First-principles data

Within r2SCAN, Hf₃ScC₄ (space group R3̄m) is found to have a calculated density of 10.38 g cm⁻³, an energy above the lowest-energy combination of other phases of 54 meV atom⁻¹, a cohesive energy (E_coh) of 7.61 eV/atom and a density of states at the Fermi level of 0.28 per eV per atom.

Within the RPA on formation and cohesion (on r2SCAN's orbitals), SnBa₃O (space group P6₃/mmc) (remark: from white Sn) is found to have a formation energy from exact exchange plus RPA correlation (EXX+RPA) of -1.59 eV/atom.

Ga2O3 (space group Pnma) was studied in r2SCAN, where its enthalpy of formation equals -2.09 eV/atom. As measured, Ga2O3 (monoclinic, C2/m) has a formation enthalpy of -1089.1 kJ/mol (298 K).

Zn₃BeCa₂P₄ (022̄1) (space group P3̄m1) was studied in the study of adsorption in HSE06 (starting from r2SCAN's structures), where its adsorption energy E_ads of CO calculated with the HSE06 hybrid functional equals -0.45 eV.

BiPd₂La₂ (space group P4/mbm) was studied in r2SCAN, where its atomic volume equals 25.5 Å³/atom.

Within r2SCAN, VHfP (210) (space group Pnma) is found to have a work function of 4.00 eV.

InMg₃N (211) (space group Pm3̄m) was studied in r2SCAN, where its surface energy γ equals 1.08 J/m².

Within r2SCAN+U, KCa6O6(O2) (space group P21/c) (remark: the magnetic order is undecided) is found to have a highest magnetic moment on any atom of 0.32 μ_B, a net magnetization of 0.05 T, an absolute value of the spin polarization at EF of 70 % and an E(lowest non-FM order) − E(FM) of 0.0 meV per magnetic atom.

Li3Cd2SbO6 (space group Fddd) was studied in r2SCAN, where its bulk elastic modulus equals 105 GPa.

Within r2SCAN+rVV10, against HSE06's band edges, Cd on In's site in In2SCl4 (space group P-1) is found to have an acceptor level above the VBM of 1.19 eV, an ionisation energy of the defect's deepest level with respect to the closer band edge of 1.19 eV, a photon energy at the acceptor emission maximum of 1.46 eV and a defect capture barrier Eb (classical) of 0.59 eV.

Within r2SCAN, Ga₁₂IrSc₄ (space group Im3̄m) is found to have a modulus of rigidity of 56 GPa and a Young's modulus (Y) of 141 GPa.

CuAg5 (space group C2/m) was studied in r2SCAN, where its atomic volume equals 16.4 Å³/atom.

Cd₂MgSe₃ (space group Cmc2₁) was studied in r2SCAN+rVV10, where its calculated density equals 4.88 g cm⁻³, its energy above the lowest-energy combination of other phases equals 6 meV atom⁻¹ and its cohesive energy (E_coh) equals 3.06 eV/atom.

gamma′-Co₃Ti was studied in r2SCAN, where its highest magnetic moment on any atom equals 1.33 μ_B, its net magnetization equals 0.71 T and its absolute value of the spin polarization at EF equals 93 %.

Within r2SCAN+rVV10, Yb₅Te₄S (space group R3̄m) is found to have a modulus of rigidity of 36 GPa and a Young's modulus (Y) of 86 GPa.

Within r2SCAN+rVV10, SnSc₂Se₄ (space group Pnma) is found to have a calculated density of 5.14 g cm⁻³, an energy above the lowest-energy combination of other phases of 33 meV atom⁻¹ and a cohesive energy (E_coh) of 4.76 eV/atom.